{"formula": "Ta5Se2", "sg": "I4/mmm", "xc": "DFT (r2SCAN)", "energy width of the hyperbolic regime [eV]": 0.00, "CIELAB chroma C*ab": 10, "CIELAB lightness": 76, "CIELAB red–green component": -1, "b* color value (+ yellow, − blue)": 10, "smallest eigenvalue of the plasma frequency tensor [eV]": 2.19}
{"formula": "CaNd₃Te₄ (calcium neodymium telluride)", "sg": "R3̄m, No. 166", "xc": "DFT (r2SCAN)", "energy width of the hyperbolic regime [eV]": 0.00, "CIELAB chroma C*ab": 14, "CIELAB lightness": 47, "CIELAB red–green component": 11, "b* color value (+ yellow, − blue)": -9, "smallest eigenvalue of the plasma frequency tensor [eV]": 2.92}
{"formula": "L12 LuAl₃", "xc": "DFT (r2SCAN)", "energy width of the hyperbolic regime [eV]": 0.00, "CIELAB chroma C*ab": 2, "CIELAB lightness": 83, "CIELAB red–green component": -2, "b* color value (+ yellow, − blue)": 0.0, "smallest eigenvalue of the plasma frequency tensor [eV]": 6.20}
{"formula": "rhombohedral LaNiO₃", "xc": "DFT (r2SCAN)", "energy width of the hyperbolic regime [eV]": 0.00, "CIELAB chroma C*ab": 10, "CIELAB lightness": 57, "CIELAB red–green component": 0.00, "b* color value (+ yellow, − blue)": 10, "smallest eigenvalue of the plasma frequency tensor [eV]": 3.02}